Q: What does PET-OMat-S (machine-learned potential) give for Zr₂TiWN₄ (C2/m) (biaxially strained by -1.5% in the (100) plane, cell otherwise fixed)?
A: The energy relative to the unstrained cell is 9.934 meV/atom and the mean in-plane stress, positive in tension is -10.07 GPa.

Task: estimate the PET-OMat-S (machine-learned potential) result for Al3GaO4 (C2) (-1% biaxial strain in the (001) plane).
Answer: energy relative to the unstrained cell 2.592 meV/atom and mean in-plane stress, positive in tension -3.128 GPa